DFT results

Within SevenNet-0 (machine-learned potential), hexagonal BaIrGa2 (space group P63/mmc) is found to have a bulk modulus of 60 GPa.